Simulation summary

At the r2SCAN level, V solute in cubic ruthenium aluminide [Pm-3m] (chemical potentials bounded by the elemental phases or spontaneous vacancy formation, competing compounds not considered) (remark: this method missed its lab check; this route is in doubt) shows an equilibrium activation energy Q for diffusion via Ru vacancies in the Ru-rich limit, measured from its lowest-energy site of 5.44 eV, a Ru-rich equilibrium activation enthalpy of diffusion via V_Al, with its most stable site as the zero of energy of 6.07 eV, an Al-rich equilibrium activation enthalpy of diffusion via V_Ru, with its most stable site as the zero of energy of 1.83 eV and an equilibrium activation energy Q for diffusion via Al vacancies in the Al-rich limit, measured from its lowest-energy site of 8.15 eV. According to RPBE on r2SCAN geometries, Ca solute in cubic ruthenium monosilicide [Pm-3m] (chemical potentials bounded by the elemental phases or spontaneous vacancy formation, competing compounds not considered) (remark: the same calculation in r2SCAN missed its lab check; may not be converged with the cell's size; this route is in doubt) has an equilibrium activation energy Q for diffusion via Ru vacancies in the Ru-rich limit, measured from its lowest-energy site of 6.16 eV, a Ru-rich equilibrium activation enthalpy of diffusion via V_Si, with its most stable site as the zero of energy of 2.32 eV, a Si-rich equilibrium activation enthalpy of diffusion via V_Ru, with its most stable site as the zero of energy of 4.74 eV and an equilibrium activation energy Q for diffusion via Si vacancies in the Si-rich limit, measured from its lowest-energy site of 2.79 eV.